Formula  Symmetry  System  Method  Theoretical widest gap near the Fermi level [eV]  Theoretical gap between filled and empty levels [eV]
AuRbS2Zn  C2/m  As dopant on a S site, 1 in every 12 substituted  DFT-HSE06  2.294  0.000